Computed values

formula  space group  method  calculated density [g cm⁻³]  decomposition energy ΔEd (compound minus competing phases) [meV/atom]  E_coh [eV per atom]  DOS(EF) [per eV per atom]
ordered Sr0.25Ca0.75Bi  Pm-3m, no. 221  r2SCAN meta-GGA  6.02  288  2.82  1.52